[PBE] trigonal B2NP (11-20) surface (space group P3m1), film thickness 5.8 Å: ionization potential = 5.3 eV
[PBE+D3(BJ)] monoclinic BaGa2As2 (010) surface (space group P21/c), film thickness 19.7 Å: ionization potential = 3.5 eV
[LDA] In2CTe (space group R3m), (11-20) surface, 3.9 Å film: ionization potential = 5.2 eV
[PBE] trigonal BaCd2P2 (11-20) surface (space group P-3m1), film thickness 4.5 Å: ionization potential = 4.0 eV
[PBEsol] monoclinic HfWO4 (001) surface (space group P21/c), film thickness 10.2 Å: ionization potential = 3.9 eV
[LDA] monoclinic Bi2InSbTe6 (space group Cm), two-dimensional structure, 1 monolayer (remark: doubtful): ionization potential = 5.3 eV
[r2SCAN] AlB3N2P2 (space group Cm), (010) surface, 4.6 Å film: ionization potential = 5.5 eV
[LDA] 9R-ZnS (space group R3m), (11-20) surface, 3.7 Å film: ionization potential = 6.4 eV [measured: ZnS (phase not stated): ionisation energy = 7.5 eV (photothreshold)]
[rev-vdW-DF2] trigonal MoSSe (space group P-3m1), two-dimensional structure, 4 ML: ionization potential = 5.5 eV
[LDA] rhombohedral In3Al2P4As (11-20) surface (space group R3m), film thickness 6.1 Å: ionization potential = 5.6 eV
[PBEsol0] anti-Ruddlesden-Popper Ca4P2O (100) surface, film thickness 4.5 Å: ionization potential = 3.8 eV
[r2SCAN] hexagonal LiCuS (11-20) surface (space group P63/mmc), film thickness 9.7 Å: ionization potential = 5.6 eV